Simulation summary

crystal & case & theory & remark & result \\
\hline
H-doped Σ7 (321)[-111] symmetric tilt grain boundary in bcc Mo & solute concentration at the boundary of 1 atom/0.93 nm² & r²SCAN & only its sign was checked against measurements & change in ideal work of separation per segregant atom, Rice-Wang thermodynamic model, segregant at its most favourable site on either fracture surface (negative if embrittling) -0.67 eV; ΔW_sep (solute at its lowest-energy fracture-surface site) -0.12 J m⁻² \\
magnesium at the Σ3 (112)[1-10] symmetric tilt grain boundary in fcc copper & solute concentration at the boundary of 1 atom/0.63 nm² & PBEsol & only its sign in r2SCAN was checked against measurements & Rice-Wang embrittlement energy per solute atom, signed negative for embrittlers and positive for cohesion enhancers, solute not redistributed after cleavage -0.12 eV \\
Mo at the Σ7 (0001) twist grain boundary in hcp Ru & one solute atom per 1.33 nm² & r²SCAN & only its sign was checked against measurements & change in ideal work of separation per segregant atom, Rice-Wang thermodynamic model, segregant at its most favourable site on either fracture surface (negative if embrittling) -0.25 eV; ΔW_sep (solute at its lowest-energy fracture-surface site) -0.03 J m⁻² \\